Simulation summary

Compound  Case  Method  Remark  Mean O-site energy relative to the most stable form identified, over all O sites, +1 charge state [eV]  SD of the energy over all O sites, q = +1 [eV]
interstitial hydrogen in low-density amorphous InGaZnO<sub>4</sub> (5.53 g/cm³)  168-atom cell, configuration 7  r²SCAN  a learned potential made the glass; not checked against measurements  0.76  0.32